DFT results

| compound | space group | theory | formation energy from the elements [eV atom⁻¹] |
|---|---|---|---|
| Ta-V-Mo compound Ta6VMo5 | Immm, orthorhombic | r2SCAN meta-GGA | -0.18 |
| Sr-Mg-In compound SrMg3In9 | C2/m, monoclinic | r2SCAN meta-GGA | -0.18 |